Calculated properties

Calculations on a B atom (in B2H5; bonded to 3 H and B, and to 2 Mo of the surface) of reacted B2H6 (split into B2H5 (on Mo) and H (on Mo)) on bare Mo(110) surface (coverage 0.89 per nm²) with r2SCAN ΔSCF on r2SCAN+rVV10 geometries (remark: its lab check passed, but had no case like this; other products may be lower) yield a B 1s binding energy (referenced to the Fermi level, calibrated to one measured line) of 188.62 eV. Calculations on a B atom (bonded to 3 Cl, and to O of the surface) of intact adsorbed BCl3 on Si(100)-(2×1), with one OH and one H on each dimer, and every OH on the same side of the row (coverage 0.85 per nm²) with r2SCAN ΔSCF on r2SCAN+rVV10 geometries (remark: its lab check passed, but had no case like this; at best metastable, as a reacted form is lower) yield a BE(B 1s) relative to E_vac of the surface prior to adsorption (single-line experimental calibration) of 197.63 eV.